First-principles data

| formula | symmetry | case | theory | remark | result |
|---|---|---|---|---|---|
| tetragonal VCu3 | P4/mmm, tetragonal | - | LDA (VWN) | - | average DOS within approximately ±0.4 eV of the Fermi level 0.696 states/eV per atom |
| LaPdGeP | P4/nmm | - | r2SCAN | - | volume 21.5 Å3/atom |
| rhombohedral TiSiC2 | R3m, rhombohedral | - | GLLB-SC | doubtful | conduction-band effective mass 0.93 m0 |
| hexagonal CaAuAs | P-6m2, hexagonal | +4.5% uniaxial strain along [1-100], other dimensions held | MN12-SX | - | theoretical band-gap energy 0.00 eV |
| IrRuPt2O8 | Immm | - | HSEsol | doubtful: the cells may be in different spin or electronic states, so their differences needn't come from the stated change | net spin moment 0.08 μB/atom |
| monoclinic Pb4SeS2Te | C2/m, monoclinic | - | PET-MAD-S 1.6 (machine-learned potential) | - | modulus of rigidity (Hill average) 23.56 GPa; E_Hill 60.89 GPa; largest normal-mode wavenumber at the simulation cell's Brillouin-zone center 181.4 cm^-1; formation energy referenced to the C2/m phases of Pb4S3Te and Pb4Se3Te -0.329 meV atom⁻¹; νH 0.292; polycrystalline longitudinal elastic wave velocity vl 3.216 km s⁻¹ |
| tetragonal IrPt3 | P4/mmm, tetragonal | - | r2SCAN+SOC | - | volume 15.0 Å3/atom |
| orthorhombic LaRu2RhB2 | Cmmm, orthorhombic | - | PET-OMat-S (machine-learned potential) | - | modulus of rigidity (Hill average) 98.03 GPa; E_Hill 252.7 GPa; νH 0.289; polycrystalline longitudinal elastic wave velocity vl 5.931 km s⁻¹; polycrystalline transverse sound velocity 3.231 km s⁻¹; ΘD (elastic) 448.2 K |
| orthorhombic Mg3HgS4 | Cmmm, orthorhombic | +1.8% shear strain between [100] and [010] | r2SCAN | without LO-TO splitting | ω_max(Γ) 320 cm^-1 |
| cubic Ti3Rh | Pm-3m, cubic | - | r2SCAN | without LO-TO splitting | ω_max(Γ) 300 cm^-1 |
| rhombohedral Cs2CaS2O8 | R-3m, rhombohedral | - | PBEsol | - | modulus of rigidity (Hill average) 10.65 GPa; E_Hill 28.26 GPa; c11 58.37 GPa; c12 39.73 GPa; c13 14.90 GPa |
| trigonal LaHfNi2Ge2 | P-3m1, trigonal | on the lattice of LaTiNi2Ge2 | PBEsol | - | average DOS within approximately ±0.2 eV of the Fermi level 0.551 states/eV per atom; free-carrier plasma energy averaged over all directions 3.434 eV; ωp (basal plane) 3.263 eV; intraband plasma frequency ωp (E ∥ c) 3.752 eV; mean ρ0 × λ over crystal directions 17.04 10⁻¹⁶ Ω m²; ρλ figure of merit for basal-plane transport 18.91 10⁻¹⁶ Ω m² |
| rhombohedral Pb2SeBr2 | R-3m, rhombohedral | - | LDA | - | frequency of the lowest Γ-point optical mode (negative values denote imaginary frequencies) 44.32 cm^-1 |
| tetragonal Hf2ZnIn | P4/mmm, tetragonal | - | SCAN | - | average DOS within approximately ±0.2 eV of the Fermi level 0.769 states/eV per atom; mean Fermi velocity ⟨vF⟩ 3.492 10⁵ m/s |
| hexagonal Mg6RuIn2 | P-62m, hexagonal | - | r2SCAN | - | formation energy per atom -0.09 eV atom⁻¹ |
| PtIrSi | F-43m | - | r2SCAN | - | formation energy per atom -0.74 eV atom⁻¹ |
| γ-TiAl | P4/mmm, tetragonal | -3% uniaxial strain along [001], other dimensions held | LDA | without LO-TO splitting | ω_max(Γ) 341 cm^-1 |
| orthorhombic CrSnO4 | Cmmm, orthorhombic | - | HSE06 | - | net spin moment 0.33 μB/atom |
| orthorhombic Y2Mn2IrRuGe4 | C222, orthorhombic | - | r2SCAN | - | net spin moment 0.62 μB/atom |
| orthorhombic La2PdGa | Amm2, orthorhombic | - | r2SCAN | without LO-TO splitting | ω_max(Γ) 159 cm^-1 |
| monoclinic Ag2HgGeS3Te | Cm, monoclinic | - | PET-OMat-S (machine-learned potential) | - | volume 25.8 Å3/atom |
| cubic In2MnHgF6 | Fm-3m, cubic | - | PBEsol+U | doubtful; without LO-TO splitting | ω_max(Γ) 460 cm^-1 |
| tetragonal IrRh2Pt | I-4m2, tetragonal | - | LDA | - | average DOS within approximately ±0.2 eV of the Fermi level 1.335 states/eV per atom; mean Fermi velocity ⟨vF⟩ 4.127 10⁵ m/s |
| InZrCu4 | F-43m | - | HSE06 | - | volume 14.9 Å3/atom |